Q: What does PBEsol+DMFT give for D019 Co3Pt (P63/mmc)?
A: The long-time d-shell moment in the paramagnet (maximum over sites) is 0.979 Bohr magnetons, the largest unscreened (instantaneous) d-shell local moment is 1.695 Bohr magnetons and the effective mass enhancement is 2.417.

Q: What does r2SCAN give for a Br(Te) center (site 2 of 2) in cesium potassium sodium telluride (CsKNa₂Te₂) (P4mm, #99) (1 out of 8)?
A: The substitution energy is 0.54 eV.

Task: estimate the r2SCAN result for the (010) surface plane of ZnTiO₃ (zinc metatitanate) (Cmc2₁, #36) (13.7 Å slab).
Answer: calculated bandgap energy 2.72 eV
In the lab, bulk ZnTiO3 (R-3) shows a band gap of 3.06 eV.

Task: estimate the RS-DDH result for a Fe(Si) center in petedunnite (CaZnSi₂O₆) (1 out of 8).
Answer: calculated E_gap (HOMO-LUMO) 3.479 eV, net magnetic moment of the simulation cell (spin only) 4 Bohr magnetons and maximum atom-resolved spin moment 3.234 Bohr magnetons